Simulation summary

Task: estimate the PBEsol result for ordered SrSi₀.₅Ge₀.₅O₃ (#225).
Answer: lowest optical phonon frequency at Γ (imaginary shown as negative) 114.4 cm⁻¹, mean electronic dielectric constant ε_∞ 4.314, static refractive index n(0) averaged over directions 2.077 and double refraction (n_e − n_o) 0.000

Q: What does PBEsol give for Bi₄As₂Se₃O (#8)?
A: The lowest optical phonon frequency at Γ (imaginary shown as negative) is 12.09 cm⁻¹.

Q: What does PBEsol give for AcHgO₆I (#149) (+1.5% isotropic strain within the (0001) plane)?
A: The lowest optical phonon frequency at Γ (imaginary shown as negative) is 21.26 cm⁻¹, the mean electronic dielectric constant ε_∞ is 4.325, the static refractive index n(0) averaged over directions is 2.080 and the double refraction (n_e − n_o) is -0.183.

Task: estimate the EAM (force field) result for TiPd₇ (#139) (-1.2% isotropic strain within the (100) plane).
Answer: lowest optical phonon frequency at Γ (imaginary shown as negative) 86.01 cm⁻¹

Task: estimate the r2SCAN result for AgHg₂BS₄ (#82).
Answer: lowest optical phonon frequency at Γ (imaginary shown as negative) 20.12 cm⁻¹

Q: What does LDA give for Sn2Si2CGe3 (Amm2) (-4.5% uniaxial strain along [001])?
A: The lowest optical phonon frequency at Γ (imaginary shown as negative) is 50.30 cm⁻¹.

Task: estimate the HSE06 result for L12 Pt₃In (#221) (uniaxial [111] strain of +1.5%).
Answer: lowest optical phonon frequency at Γ (imaginary shown as negative) 100.1 cm⁻¹

Task: estimate the MACE-MPA-0 (machine-learned potential) result for Ti₃RuCN (#44).
Answer: lowest optical phonon frequency at Γ (imaginary shown as negative) 94.79 cm⁻¹

Task: estimate the r2SCAN result for CdMgZnSSe₂ (#9) (uniaxial [010] strain of +0.75%).
Answer: lowest optical phonon frequency at Γ (imaginary shown as negative) 48.40 cm⁻¹, mean electronic dielectric constant ε_∞ 5.302 and static refractive index n(0) averaged over directions 2.303

Q: What does rVV10 give for NiSi2 (Fm-3m) (+2.25% biaxial strain in the (110) plane)?
A: The lowest optical phonon frequency at Γ (imaginary shown as negative) is 261.7 cm⁻¹.

Q: What does PBEsol give for NaCuHgSnSe4 (I-4) (-1.2% biaxial strain in the (110) plane)?
A: The lowest optical phonon frequency at Γ (imaginary shown as negative) is 28.44 cm⁻¹.

Task: estimate the PBEsol result for ScLaCuGa (#216).
Answer: lowest optical phonon frequency at Γ (imaginary shown as negative) 60.90 cm⁻¹

Q: What does PET-OMat-S (machine-learned potential) give for Rb₂PtSe₂ (#71) (+3.6% isotropic strain within the (100) plane)?
A: The lowest optical phonon frequency at Γ (imaginary shown as negative) is 35.80 cm⁻¹.

Task: estimate the PBEsol result for ordered NaCd₀.₅Zn₁.₅Al₀.₅Ga₀.₅Se₄ (#1) (cell parameters taken from Na₂CdZn₃AlGaS₈).
Answer: lowest optical phonon frequency at Γ (imaginary shown as negative) 26.97 cm⁻¹, mean electronic dielectric constant ε_∞ 6.798 and static refractive index n(0) averaged over directions 2.607

Q: What does PBEsol give for ordered ZnS₀.₅Se₀.₅ (#115) (3 GPa) (remark: doubtful: the pseudopotential, basis or grid may have caused an error)?
A: The lowest optical phonon frequency at Γ (imaginary shown as negative) is 51.34 cm⁻¹.

Q: What does r2SCAN give for Zr₄RuCu (#65) (+1% isotropic strain within the (100) plane)?
A: The lowest optical phonon frequency at Γ (imaginary shown as negative) is 93.63 cm⁻¹.

Task: estimate the PET-OMat-S (machine-learned potential) result for Y₂CdCu₃ (#99).
Answer: lowest optical phonon frequency at Γ (imaginary shown as negative) 57.58 cm⁻¹

Task: estimate the PBE0-1/3 result for Cd3ZnTe4 (Amm2) (+1.5% uniaxial strain along [100]).
Answer: lowest optical phonon frequency at Γ (imaginary shown as negative) 32.88 cm⁻¹

Q: What does PET-OMat-S (machine-learned potential) give for YCrF₆ (#148) (-3% isotropic strain within the (0001) plane)?
A: The lowest optical phonon frequency at Γ (imaginary shown as negative) is 56.38 cm⁻¹.

Task: estimate the HSE06 result for Ca2La4Sn2AsN (I4/mmm).
Answer: lowest optical phonon frequency at Γ (imaginary shown as negative) -35.66 cm⁻¹

Task: estimate the MACE-MPA-0 (machine-learned potential) result for LiAgGa₂Te₄ (#82).
Answer: lowest optical phonon frequency at Γ (imaginary shown as negative) 38.25 cm⁻¹

Q: What does LDA give for ScBr₃ (#221)?
A: The lowest optical phonon frequency at Γ (imaginary shown as negative) is 44.37 cm⁻¹, the mean electronic dielectric constant ε_∞ is 4.638, the static refractive index n(0) averaged over directions is 2.154 and the double refraction (n_e − n_o) is 0.000.

Task: estimate the LDA result for Cd₄Zn₂S₃Se₃ (#156).
Answer: lowest optical phonon frequency at Γ (imaginary shown as negative) 22.47 cm⁻¹

Task: estimate the PBEsol result for ordered In₀.₅Al₀.₅P₀.₂₅As₀.₇₅ (#160) (applied [1-100]–[11-20] shear of +3.38%).
Answer: lowest optical phonon frequency at Γ (imaginary shown as negative) 41.09 cm⁻¹